We ran r²SCAN molecular dynamics on the recoil ejection of Br from the surface of initially bare monoclinic HfO2(-111), then modified (O replaced by 2 Br: 3.1 per nm²) (individual trajectory of bromine recoiling perpendicularly outward from the very top of the slab, initial kinetic energy 4.961 eV, 1 Br–Hf bond to the surface, 0 K, 1.31 nm² cell) (remark: the fragment may still share charge with the slab where its flight was stopped) and found that its rise of the Br (at 15.94 fs) is 0.54 Å, its rise of the Br (at 33.5 fs) is 1.07 Å, its rise of the Br (at 51.5 fs) is 1.55 Å, its rise of the Br (at 72.5 fs) is 2.06 Å and its rise of the Br (at 93.49 fs) is 2.53 Å.